First-principles data

1. Zn4S3Te (P3m1), (11-20) surface, 5.9 Å film: PET-OMat-S (machine-learned potential) surface energy γ 0.27 J m⁻²
2. Hf$_{2}$N$_{2}$O (001) (C2/c, #15), 7.2 Å film: SevenNet-l3i5 (machine-learned potential) surface energy γ 1.32 J m⁻²
3. hcp Ag (P63/mmc), (0001) surface, 7.1 Å film: EAM (force field) surface energy γ 0.85 J m⁻²; vs measured: Ag (Fm-3m): mean surface energy = 1.14 J/m² (crystal-vapor)
4. PbSnSSe (11$\bar{2}$0) (R3m, #160), 8.5 Å film: LDA (remark: doubtful: it includes the strain energy of another functional's geometry) surface energy γ 0.38 J m⁻²
5. tetragonal calcium tungsten oxide (001), 8.6 Å film: PET-OMAD-S (machine-learned potential) surface energy γ 0.49 J m⁻²
6. GeSc$_{2}$SeTe$_{3}$ (100) (Imm2, #44), 8.6 Å film: LDA surface energy γ 0.38 J m⁻²
7. titania-II (010) (Pbcn, #60), 5.6 Å film: MACE-MPA-0 (machine-learned potential) surface energy γ 0.68 J m⁻²; vs measured: TiO2 (rutile, P42/mnm): mean surface energy = 2.2 J/m² (surface enthalpy)
8. hexagonal InGaO$_{3}$ (10$\bar{1}$0), 5.7 Å film: LDA surface energy γ 1.08 J m⁻²
9. PtCu$_{5}$ (100) (C2/m, #12), 10.5 Å film: MACE-MPA-0 (machine-learned potential) surface energy γ 1.45 J m⁻²
10. TiSnSe (11$\bar{2}$0) (P3m1, #156), 5.0 Å film: r2SCAN surface energy γ 0.51 J m⁻²
11. WSiGe (010) (Cmmm, #65), 4.0 Å film: PBE (remark: doubtful: it includes the strain energy of another functional's geometry) surface energy γ 1.78 J m⁻²
12. Hf$_{5}$Zr (11$\bar{2}$0) (P$\bar{6}$m2, #187), 6.3 Å film: PET-MAD-S 1.6 (machine-learned potential) surface energy γ 2.08 J m⁻²